[r²SCAN] tetragonal CaScAgAu (P4mm, No. 99): nearest neighbours (Sc–Au) = 2.85 Å, nearest neighbours (Sc–Ag) = 2.95 Å, nearest neighbours (Ca–Au) = 3.21 Å
[r²SCAN] Mg8PdCu2 (C2/m): nearest neighbours (Mg–Cu) = 2.65 Å, nearest neighbours (Mg–Pd) = 2.71 Å
[r²SCAN] orthorhombic PrMnB₄ (Pbam, No. 55): nearest neighbours (B–B) = 1.72 Å, nearest neighbours (Mn–B) = 2.31 Å, nearest neighbours (Pr–B) = 2.71 Å
[r²SCAN] monoclinic YPdF₇ (P2₁/c, No. 14): nearest neighbours (Pd–F) = 1.90 Å, nearest neighbours (Y–F) = 2.16 Å
[r²SCAN] rhombohedral ScCu₉Sn₂ (R-3m, No. 166): nearest neighbours (Cu–Cu) = 2.46 Å, nearest neighbours (Cu–Sn) = 2.81 Å, nearest neighbours (Sc–Cu) = 2.86 Å
[r2SCAN+rVV10] orthorhombic Ba₃VS₅ (Pnma, No. 62): nearest neighbours (V–S) = 2.17 Å, nearest neighbours (Ba–S) = 3.05 Å
[r²SCAN] hexagonal HfFe₆P₄ (P-6m2, No. 187): nearest neighbours (Fe–P) = 2.18 Å, nearest neighbours (Hf–P) = 2.71 Å
[r²SCAN] orthorhombic K₃PtHS₂O₆Cl₂ (Cmc2₁, No. 36): nearest neighbours (H–O) = 1.19 Å, nearest neighbours (S–O) = 1.47 Å, nearest neighbours (Pt–S) = 2.24 Å, nearest neighbours (Pt–Cl) = 2.41 Å, nearest neighbours (K–O) = 2.72 Å
[r²SCAN] monoclinic La₂GeSi₂ (C2/m, No. 12): nearest neighbours (Si–Si) = 2.33 Å, nearest neighbours (Ge–Si) = 2.50 Å, nearest neighbours (La–Si) = 3.02 Å, nearest neighbours (La–Ge) = 3.14 Å
[r2SCAN+U] rhombohedral Na₃Sc₃VO₈ (R-3m, No. 166): nearest neighbours (V–O) = 1.97 Å, nearest neighbours (Sc–O) = 2.10 Å, nearest neighbours (Na–O) = 2.41 Å
[r²SCAN] rhombohedral Mg₃Cu₈In (R3m, No. 160): nearest neighbours (Cu–Cu) = 2.45 Å, nearest neighbours (Mg–Cu) = 2.87 Å, nearest neighbours (Cu–In) = 2.89 Å
[r²SCAN] monoclinic BaTaF₇ (P2₁/c, No. 14): nearest neighbours (Ta–F) = 1.89 Å, nearest neighbours (Ba–F) = 2.58 Å